First-principles data

Task: estimate the r2SCAN result for Sr5Bi2OTe (P4/mmm).
Answer: C13 19.15 GPa, C33 73.09 GPa, C44 19.58 GPa, ν (Hill average) 0.233, longitudinal sound velocity v_l (polycrystalline) 3.632 km/s and polycrystalline shear wave velocity 2.143 km/s